{"compound": "Zn2GaSc3O8", "space_group": "Cm, #8", "method": "GGA-PBEsol", "mh* (harmonic average over directions) [m₀]": 1.166}
{"compound": "Pb2SnSe3", "space_group": "Pmmm", "system": "at 3 GPa", "method": "GGA-PBE", "mean atomic volume [Å³/atom]": 25.3}
{"compound": "Ga2AsBi", "space_group": "R3m", "method": "GGA-PBE", "density of electronic states g(E) within roughly 0.2 eV on either side of the Fermi level [states/eV per atom]": 0.134, "bare c-axis plasma frequency ωp,c [eV]": 1.115, "orientationally averaged ρλ figure of merit [10⁻¹⁶ Ω m²]": 100.9, "ρλ figure of merit for basal-plane transport [10⁻¹⁶ Ω m²]": 79.01, "(ρλ)_c [10⁻¹⁶ Ω m²]": 225.9}
{"compound": "WSTe", "space_group": "R3m", "method": "rev-vdW-DF2", "mean atomic volume [Å³/atom]": 21.7}